Calculated properties

With r2SCAN+rVV10 with HSE06 band edges, we obtain for a rhombohedral SnSb2Te4(0001)/cubic SrO(100) stack a VBO (SnSb2Te4 relative to SrO) of 0.654 eV and a CBO (SnSb2Te4 relative to SrO) of -3.90 eV.
With r2SCAN+rVV10 with HSE06 band edges, we obtain for a TiO2(100) [P42/mnm]/trigonal GeO2(10-11) stack a VBO (TiO2 relative to GeO2) of 1.30 eV and a CBO (TiO2 relative to GeO2) of -0.754 eV.
Calculations on the orthorhombic ScGe(010)/orthorhombic GdScO3(100) interface, lattice match 3 with r2SCAN+rVV10 (remark: this method failed a lab check: work of separation) yield a work of interfacial separation of 1.53 J/m2.
With r2SCAN+rVV10, we obtain for the fcc Ni(100)/tetragonal Ca4Sb2O(001) interface a shortest interfacial contact distance of 2.79 Å and an interface dipole potential of 2.35 eV.
Calculations on the orthorhombic ZrGeTe4(010)/rhombohedral Bi2Se3(0001) interface with r2SCAN+rVV10 yield a work of interfacial separation of 0.189 J/m2, a shortest interfacial contact distance of 3.35 Å and an interface dipole potential of -0.0904 eV.
With an estimate of the branch point (r2SCAN+rVV10), we obtain for AlGaN2 (space group P3m1) a branch-point energy relative to the valence band maximum of 2.25 eV.
With r2SCAN+rVV10, we obtain for Fm-3m ScSe(100) on Pnma Ca2GeO4(100), fit 2 (remark: this method failed a lab check: work of separation) a work of interfacial separation of 0.744 J/m2.
With r2SCAN+rVV10 with HSE06 band edges, we obtain for the 2D heterostructure ZrSSe/PtSeTe (remark: unreliable, as it has next to no gap) a CBO (ZrSSe relative to PtSeTe) of -0.967 eV.
With r2SCAN+rVV10, we obtain for the orthorhombic Ba5Sb4(001)/cubic BaSe(100) interface, lattice match 2 a work of interfacial separation of 0.511 J/m2, a shortest interfacial contact distance of 3.19 Å and an interface dipole potential of -0.398 eV.
Calculations on the cubic TmAu(110)/rhombohedral BaTiO3(11-20) contact with r2SCAN+rVV10 with HSE06 band edges (remark: this method failed a lab check: a barrier's change between two metals on one substrate; 4f levels left out) yield a Schottky barrier to the conduction band of 0.202 eV and a Schottky barrier to the valence band of 3.46 eV.
With r²SCAN, we obtain for the (111) surface of YCoSi2 (space group Cmcm) (no spin) a specific surface energy of 1.6 J/m2.
Calculations on Hg0.1875Zn0.25Cd0.4375Mg0.125Te/CdTe on Hg0.1875Zn0.25Cd0.4375Mg0.125Te(001) with HSE06 + SOC yield a CBO (CdTe relative to Hg0.1875Zn0.25Cd0.4375Mg0.125Te) of 0.0610 eV, a VBO (Hg0.1875Zn0.25Cd0.4375Mg0.125Te relative to CdTe) of -0.0211 eV, a calculated band gap Eg of Hg0.1875Zn0.25Cd0.4375Mg0.125Te of 1.21 eV and a calculated band gap Eg of CdTe of 1.25 eV.
Calculations on R-3c CaCO3(21-34) on F-43m SiC(110) with r2SCAN+rVV10 with HSE06 band edges yield a VBO (CaCO3 relative to SiC) of -2.49 eV and a CBO (CaCO3 relative to SiC) of 2.42 eV.
Calculations on the hexagonal MoS2(0001)/rhombohedral NaN3(11-20) interface with r2SCAN+rVV10 yield a work of interfacial separation of 0.223 J/m2, a shortest interfacial contact distance of 3.10 Å and an interface dipole potential of 0.0460 eV.
Calculations on the body-centered cubic Mo(110)/orthorhombic Ni2Si(001) interface, lattice match 3 with r2SCAN+rVV10 yield a work of interfacial separation of 4.64 J/m2, a shortest interfacial contact distance of 2.41 Å and a Φ(Mo) − Φ(Ni2Si) of 0.206 eV.
Calculations on monolayer TiS3 on Mo(111) with r2SCAN+rVV10 with HSE06 band edges (remark: the sheet didn't stay whole; this method failed a lab check: a barrier's change between two contacts, against spectra) yield a Schottky barrier to the conduction band of 0.0604 eV and a Schottky barrier to the valence band of 1.05 eV.
With r2SCAN+rVV10 with HSE06 band edges, we obtain for the C49 ZrSi2(021)/cubic ZnSe(110) contact (remark: this method failed a lab check: a barrier's change between two metals on one substrate) a Schottky barrier to the conduction band of 0.558 eV and a Schottky barrier to the valence band of 1.78 eV.
Calculations on I4/mmm BaO2(001) on Cmc21 ZrGeTe4(010) with r2SCAN+rVV10 with HSE06 band edges yield a VBO (BaO2 relative to ZrGeTe4) of -1.15 eV and a CBO (BaO2 relative to ZrGeTe4) of 2.07 eV.
Calculations on Fddd TiSi2(111) on Fm-3m BaO(100) with r2SCAN+rVV10 (remark: this method failed a lab check: work of separation) yield a work of interfacial separation of 1.09 J/m2.
Calculations on R-3m LaCuO2(01-12) on P63/mmc WS2(0001) with r2SCAN+rVV10 yield a work of interfacial separation of 0.427 J/m2, a shortest interfacial contact distance of 2.98 Å and an interface dipole potential of -0.313 eV.
Calculations on P4/nmm LaCuOS(001) on Pm-3m SrTiO3(100), fit 2 with r2SCAN+rVV10 with HSE06 band edges yield a VBO (LaCuOS relative to SrTiO3) of 1.84 eV and a CBO (LaCuOS relative to SrTiO3) of 1.36 eV.
With r2SCAN+rVV10, we obtain for the cubic FeCo(110)/bcc Cr(110) interface a work of interfacial separation of 5.45 J/m2, a shortest interfacial contact distance of 2.52 Å and a Φ(FeCo) − Φ(Cr) of 0.0573 eV.
With r2SCAN+rVV10, we obtain for the 3R-CuCrO2(1-102)/cubic BN(110) interface a work of interfacial separation of 0.779 J/m2, a shortest interfacial contact distance of 1.44 Å and an interface dipole potential of -0.518 eV.
Calculations on Pnma PtSi(101) on Cc Ga2Se3(010) with r2SCAN+rVV10 with HSE06 band edges (remark: this method failed a lab check: a barrier's change between two metals on one substrate) yield a Schottky barrier to the conduction band of 1.10 eV and a Schottky barrier to the valence band of 0.954 eV.
Calculations on NiPt on amorphous Al2O3 with r²SCAN (remark: a learned potential made the glass) yield a vacuum work function of the separated metal slab of 4.75 eV and a work per unit area to separate the interface without relaxation of 1.58 J/m2.
Calculations on Pm-3m NdZn(111) on Pmc21 AlInN2(100) [wurtzite (11-20)], fit 2 with r2SCAN+rVV10 (remark: this method failed a lab check: work of separation) yield a work of interfacial separation of 2.75 J/m2.
Calculations on Cu(001) in contact with Al2O3(01−12) (corundum type) with r2SCAN+rVV10 yield an interface distance d_int of 2.03 Å.
With r²SCAN, we obtain for RuEuSi2 (space group P21/m) (partner: Al(001), face: (0 0 1)) a W_adh with Al(001) (DFT, r²SCAN) of 2.26 J/m2, a ratio of work of adhesion to work of cohesion for the interface with Al(001) (DFT-r2SCAN) of 1.053 and an interface energy γ_int with the (001) face of aluminum from r²SCAN of 0.22 J/m2.
Calculations on Pd(111) in contact with HfO2(001) (tetragonal zirconia type) with r2SCAN+rVV10 (remark: this method failed a lab check: a work of adhesion's change between two substrates) yield a work of separation (WoS) of 1.14 J/m2, a min(W_sep, 2γ_metal) of 1.14 J/m2 and a Young contact angle θY of 113 degrees.
With r2SCAN+rVV10, we obtain for Ibam Ba2ZnSb2(110) on R-3 Y6WO12(11-20) a work of interfacial separation of 1.15 J/m2, a shortest interfacial contact distance of 2.61 Å and an interface dipole potential of 1.02 eV.
With r2SCAN+rVV10 with HSE06 band edges, we obtain for the cubic Ir(111)/rhombohedral Al2O3(0001) contact (remark: this method failed a lab check: a barrier's change between two metals on one substrate) a Schottky barrier to the conduction band of 4.40 eV and a Schottky barrier to the valence band of 3.80 eV.
Calculations on I-4 Cu2ZnSnSe4(100) on P-4m2 Ga2AsP(100) [zincblende (110)] with r2SCAN+rVV10 with HSE06 band edges yield a VBO (Cu2ZnSnSe4 relative to Ga2AsP) of -0.00986 eV and a CBO (Cu2ZnSnSe4 relative to Ga2AsP) of -1.01 eV.